DFT results

compound, space group, system, lab value, functional, remark, result
wolframite-type NiMoO4, -, -2% biaxial strain in the (010) plane, -, PBEsol, not the ground state, lowest optical phonon at the zone centre (negative if imaginary) 118.8 cm⁻¹
Y2GeO5, No. 36, +1% biaxial strain in the (001) plane, unstrained Y2GeO5 (phase not stated): refractive index = 1.848, r²SCAN, -, lowest optical phonon at the zone centre (negative if imaginary) 85.82 cm⁻¹; mean electronic relative permittivity 3.714; long-wavelength refractive index (mean over directions) 1.927
HfZnGa2, No. 123, -, -, HSE06, -, lowest optical phonon at the zone centre (negative if imaginary) 120.5 cm⁻¹
Na2CuSnCl6, R3, -, -, PET-MAD-S 1.6 (machine-learned potential), -, lowest optical phonon at the zone centre (negative if imaginary) 72.11 cm⁻¹
MoN2F4, No. 2, at 2 GPa, -, rVV10, -, lowest optical phonon at the zone centre (negative if imaginary) 34.56 cm⁻¹
ScCd2, No. 191, -, -, LDA, -, lowest optical phonon at the zone centre (negative if imaginary) 63.21 cm⁻¹
Ta2PtPd, No. 65, +1% biaxial strain in the (001) plane, -, PET-OMat-S (machine-learned potential), -, lowest optical phonon at the zone centre (negative if imaginary) 61.84 cm⁻¹
Hg3Se2Te, No. 156, -, -, r²SCAN, -, lowest optical phonon at the zone centre (negative if imaginary) 16.77 cm⁻¹
LiAg2SbS4, No. 82, -, -, PET-OMat-S (machine-learned potential), -, lowest optical phonon at the zone centre (negative if imaginary) 30.89 cm⁻¹
CsRb2Cl3, No. 164, -, -, HSE06, -, lowest optical phonon at the zone centre (negative if imaginary) 43.50 cm⁻¹
Mg3Zn3S2Se4, No. 8, -, -, SevenNet-l3i5 (machine-learned potential), -, lowest optical phonon at the zone centre (negative if imaginary) 47.71 cm⁻¹
Mn2OsSi, No. 216, -, -, PET-OMat-S (machine-learned potential), not the ground state, lowest optical phonon at the zone centre (negative if imaginary) 225.4 cm⁻¹
Bi2STeCl2, No. 156, -, -, rVV10, -, lowest optical phonon at the zone centre (negative if imaginary) 22.26 cm⁻¹
Ag2InGaSSe3, P1, -, -, PET-OMAD-S (machine-learned potential), -, lowest optical phonon at the zone centre (negative if imaginary) 25.60 cm⁻¹
B4P3Sb, No. 156, -, -, PBEsol, -, lowest optical phonon at the zone centre (negative if imaginary) 104.2 cm⁻¹
HfTa2WC4, No. 25, -, -, PET-OMAD-S (machine-learned potential), -, lowest optical phonon at the zone centre (negative if imaginary) 41.55 cm⁻¹
BaAuZn2Si, No. 107, -, -, HSE06, -, lowest optical phonon at the zone centre (negative if imaginary) 85.05 cm⁻¹
Mg2SeTe, No. 166, at 1 GPa, -, r²SCAN, -, lowest optical phonon at the zone centre (negative if imaginary) 82.74 cm⁻¹
Mg2Cd2SSe3, P3m1, -, -, PBEsol, -, lowest optical phonon at the zone centre (negative if imaginary) 30.83 cm⁻¹
L12 Fe3Pt, Pm-3m, +1.5% biaxial strain in the (111) plane, -, PBEsol, -, lowest optical phonon at the zone centre (negative if imaginary) 134.5 cm⁻¹
ZrIrAuZn, No. 119, -, -, PET-OMat-S (machine-learned potential), -, lowest optical phonon at the zone centre (negative if imaginary) 91.08 cm⁻¹
WSSe, R3m, -, -, GFN1-xTB (tight binding), doubtful: it relaxed to a cell whose proportions differ from the given one's by over 8%, lowest optical phonon at the zone centre (negative if imaginary) 214.2 cm⁻¹
Zn6TiO8, No. 225, -, -, r²SCAN, -, lowest optical phonon at the zone centre (negative if imaginary) 65.24 cm⁻¹; mean electronic relative permittivity 4.707; long-wavelength refractive index (mean over directions) 2.170; birefringence (extraordinary less ordinary index) 0.000
AuLaO2, No. 166, on the lattice of AgLaO2, -, r²SCAN, -, lowest optical phonon at the zone centre (negative if imaginary) 83.68 cm⁻¹; mean electronic relative permittivity 4.758; long-wavelength refractive index (mean over directions) 2.181; birefringence (extraordinary less ordinary index) -0.001
PdNi2Al, No. 123, -, -, r²SCAN, -, lowest optical phonon at the zone centre (negative if imaginary) 156.1 cm⁻¹
MgVI4, No. 166, +1.2% uniaxial strain along [11-20], -, rVV10, -, lowest optical phonon at the zone centre (negative if imaginary) 18.88 cm⁻¹
Ta2VSi2Ge, No. 65, -, -, PET-MAD-S 1.6 (machine-learned potential), -, lowest optical phonon at the zone centre (negative if imaginary) -46.60 cm⁻¹
Ti3NbN2, Imm2, -, -, PBEsol, -, lowest optical phonon at the zone centre (negative if imaginary) 194.8 cm⁻¹; electron-phonon coupling constant λ 0.535; electrons' mean free path at 300 K 3.048 nm
HgSnN2, I-42d, on the lattice of CdSnN2, -, PBEsol, -, lowest optical phonon at the zone centre (negative if imaginary) 53.69 cm⁻¹
ZrRhPdAu, Pmmm, -, -, PET-OMat-S (machine-learned potential), -, lowest optical phonon at the zone centre (negative if imaginary) 114.3 cm⁻¹
MnOsAl, No. 129, +2% uniaxial strain along [100], -, HSE06, -, lowest optical phonon at the zone centre (negative if imaginary) 126.1 cm⁻¹
Zn6SeSTe4, I222, "-2.4% biaxial strain in the (010) plane, other dimensions held", -, HSE06, -, lowest optical phonon at the zone centre (negative if imaginary) 47.02 cm⁻¹